With PBEsol, we obtain for ScNbO4 (Cmmm) (+1.6% uniaxial strain along [100]) a lattice constant a of 6.754 Å, a lattice constant b of 6.838 Å, a lattice constant c of 3.095 Å, a density of 4.691 g/cm³, a mean distance to the nearest neighbour of 2.002 Å and a shortest distance from O to its first shell of neighbours of 1.969 Å.
Calculations on Co2AgRu4 (Imm2, #44) with SevenNet-0 (machine-learned potential) (remark: doubtful: it relaxed to a cell whose proportions differ from the given one's by over 8%) yield a volume of 14.0 Å³ per atom.